Simulation summary

Formula, Symmetry, Case, Functional, Remark, Result, lab value
Ba4Hf2Zr2S11O, "I4/mmm, #139", -, DFT-LDA, -, conduction-band effective mass 0.22 mₑ, -
Ta2Nb4N3, "C2/m, #12", -, PET-OMAD-S (machine-learned potential), -, average volume per atom 13.2 Å3/atom, -
Nb3AsP2, "Cm, #8", -, PET-OMat-S (machine-learned potential), -, bulk modulus B 175 GPa, -
GeSc2SeTe3, "Imm2, #44", "(100)-oriented surface, d_slab = 8.6 Å", DFT (PBEsol), -, calculated lowest direct bandgap 0.570 eV, -
SnOS, "P213, #198", "tantalum dopant on a tin site (Ta_Sn), 1-in-8 replacement", DFT (PBEsol), -, substitution energy E_sub -3.24 eV, -
WReS4, Cm, "sheet, 1 layer", DFT (PBEsol), -, DOS near EF (about ±0.2 eV) 0.485 states/eV per atom, -
YLuO3, R3c, -, DFT-LDA, -, mixing energy relative to Y2O3 and Lu2O3 in the R-3c structure -2.087 meV per atom, -
MgNiO2, "C2/m, #12", "neutral nickel vacancy (V_Ni) (site 2 of 2), 24-site supercell", vdW-DF2, -, total spin magnetic moment of the cell 8 μB; maximum local spin moment 1.539 μB, -
RhCo, -, "slab model of the (100) surface, t_film ≈ 8 Å, surface ∥ parent {0001}_hex, Ni replacing the outermost Co", r2SCAN meta-GGA, -, magnetic moment 1.21 Bohr magnetons per atom, -
Ba2ZrTiO6, "P4mm, #99", -, DFT (PBEsol), -, average volume per atom 13.7 Å3/atom, -
HfZrS2Se2, "Cm, #8", -, PBE+D3(BJ), -, calculated bandgap energy 0.45 eV, -
half-Heusler titanium cobalt antimonide, "F-43m, #216", -, r2SCAN+rVV10, -, calculated bandgap energy 1.21 eV, -
Bi2Sb4Te9, "C2/m, #12", "2D form, 1 monolayer", DFT-LDA, -, VBM depth below vacuum 5.22 eV, -
trigonal tellurium, -, "(0001)-oriented surface, d_slab = 11.9 Å", HSE03, doubtful, calculated lowest direct bandgap 0.859 eV, bulk Te (P3121): band gap = 0.33 eV (0 K)
rhombohedral Bi, R-3m, "(10-11) surface, 15.1 Å film", DFT (PBE), -, nearest-neighbor distance averaged over all atoms 3.123 angstrom; film thickness measured between the outermost atomic centers 13.34 angstrom; shortest interatomic contact 3.123 angstrom, -
thallium arsenic selenide (Tl3AsSe3), "R3m, #160", "(11-20)-oriented surface, d_slab = 14.7 Å", DFT (PBEsol), -, surface energy γ 0.26 J m⁻², -
Rb2Pd3Se4, "Fddd, #70", -, DFT (PBEsol), -, formation energy per atom -0.71 eV per atom, -
ScAlN2, "C2/m, #12", "neutral nitrogen vacancy (V_N) (next to 4 Al and 2 Sc), 32-atom cell, μi = μi(pure element)", DFT (PBEsol), -, energy of formation 3.58 eV, -
Mo2SSe3, "P3m1, #156", "phosphorus dopant on a sulfur site (P_S), 1-in-4 replacement", PBE+D3(BJ), -, a-axis lattice constant 3.256 angstrom; c 12.36 angstrom; mean dopant-site bond length (CN = 3) 2.415 angstrom; change in average atomic volume -0.930 %, -
NbWS2Te2, "Pm, #6", -, PBE+D3(BJ), doubtful: the cell and its end members may not have kept one structure, mixing energy relative to WSTe and NbSTe in the R3m structure 0.828 meV per atom, -
B20 nickel monosilicide, -, -, DFT (PBEsol), -, DOS near EF (about ±0.2 eV) 0.343 states/eV per atom, -
GeIn2Te4, R-3m, -, rev-vdW-DF2, -, average volume per atom 30.1 Å3/atom, -
GaAlAsSb, Cm, -, DFT (PBE), -, lowest zone-center optical phonon frequency (negative if imaginary) 43.41 cm⁻¹, -
GaAl2N3, "P3m1, #156", "sulfur dopant on a nitrogen site (S_N) (site 5 of 6), 1-in-24 replacement", DFT-LDA, doubtful, total spin magnetic moment of the cell 0.000 μB; maximum local spin moment 0.000 μB, -